Simulation summary

Q: What does r2SCAN give for La6Ge2Bi in Immm, No. 71?
A: The average QTAIM atomic volume of La is 30.3 Å³, the average QTAIM atomic volume of Ge is 29.9 Å³ and the average QTAIM atomic volume of Bi is 45.5 Å³.

Task: estimate the r2SCAN+rVV10 result for C7H5Br2NS in P21/c.
Answer: average QTAIM atomic volume of C 10.1 Å³, average QTAIM atomic volume of H 5.5 Å³, average QTAIM atomic volume of N 13.5 Å³, average QTAIM atomic volume of S 31.4 Å³ and average QTAIM atomic volume of Br 35.1 Å³

Q: What does r2SCAN give for the Y-Ni-Zn compound YNiZn3 in P21/m, No. 11?
A: The average QTAIM atomic volume of Y is 16.4 Å³, the average QTAIM atomic volume of Ni is 15.3 Å³ and the average QTAIM atomic volume of Zn is 17.3 Å³.

Q: What does r2SCAN give for the La-Fe compound La3Fe2 in C2/m, No. 12?
A: The average QTAIM atomic volume of La is 30.1 Å³ and the average QTAIM atomic volume of Fe is 24.8 Å³.

Q: What does r2SCAN+rVV10 give for Rb2LiCl3 (rubidium lithium chloride) in Cmcm, No. 63?
A: The average QTAIM atomic volume of Rb is 26.7 Å³, the average QTAIM atomic volume of Li is 3.6 Å³ and the average QTAIM atomic volume of Cl is 35.6 Å³.

Task: estimate the r2SCAN result for the Mg-Rh-Pt compound Mg4Rh3Pt in I4/mmm, No. 139.
Answer: average QTAIM atomic volume of Mg 5.1 Å³, average QTAIM atomic volume of Rh 23.9 Å³ and average QTAIM atomic volume of Pt 26.8 Å³

Task: estimate the r2SCAN result for ZrNi15Ge4 (zirconium nickel germanide) in P4/mmm, No. 123.
Answer: average QTAIM atomic volume of Zr 11.7 Å³, average QTAIM atomic volume of Ni 11.1 Å³ and average QTAIM atomic volume of Ge 12.5 Å³

Q: What does r2SCAN give for the La-Ru-Rh compound La6RuRh in R-3, No. 148?
A: The average QTAIM atomic volume of La is 35.3 Å³, the average QTAIM atomic volume of Ru is 34.3 Å³ and the average QTAIM atomic volume of Rh is 34.1 Å³.

Task: estimate the r2SCAN result for NaLaSe2O6 in P21/c, No. 14.
Answer: average QTAIM atomic volume of Na 9.0 Å³, average QTAIM atomic volume of La 17.7 Å³, average QTAIM atomic volume of Se 15.3 Å³ and average QTAIM atomic volume of O 15.0 Å³

Q: What does r2SCAN give for CuCrTiS4 (copper chromium titanium sulfide) in Ima2, No. 46?
A: The average QTAIM atomic volume of Cu is 13.4 Å³, the average QTAIM atomic volume of Cr is 9.7 Å³, the average QTAIM atomic volume of Ti is 8.9 Å³ and the average QTAIM atomic volume of S is 22.6 Å³.

Task: estimate the r2SCAN result for the Mg-Rh-Au compound Mg3RhAu2 in P4/mmm, No. 123.
Answer: average QTAIM atomic volume of Mg 5.5 Å³, average QTAIM atomic volume of Rh 26.1 Å³ and average QTAIM atomic volume of Au 28.2 Å³

Q: What does r2SCAN give for the Sc-Ga compound ScGa3 in P63/mmc, No. 194?
A: The average QTAIM atomic volume of Sc is 11.8 Å³ and the average QTAIM atomic volume of Ga is 18.9 Å³.